[DFT (PBEsol)] MoNb4N5 (space group Immm): average DOS within approximately ±0.2 eV of the Fermi level = 0.456 states/eV per atom
[WC] Pt2PdNiGe4 (space group #6): average DOS within approximately ±0.2 eV of the Fermi level = 0.300 states/eV per atom